compound & case & theory & remark & result \\
\hline
OH/H-terminated Ge(100)-(2×1) (one of each per dimer, all OH on the same side of the dimer row) & band of the rock of CH3 bonded to N (the lower in wavenumber of 2 such; 3 modes per cell) at the reacting site after the step O-H* + Hf(NEtMe)4 → O-Hf(NEtMe)3* + HNEtMe, simulation cell of 1.3 nm² & GGA-PBEsol & not checked against measurements; the product may have lower forms; rough, from few k-points & in-plane infrared intensity I$_{x}$ + I$_{y}$ per cell 13 km/mol \\
gas-phase reaction GeMe2 → GeMe + Me & - & a collision-limit estimate on PBE0-D3(BJ) & not checked against measurements; a structure keeps a stray imaginary mode & log10(k∞,max/s⁻¹) at 200 °C -11.4; log10(k∞,max/s⁻¹) at 300 °C -6.3; log10(k∞,max/s⁻¹) at 400 °C -2.8 \\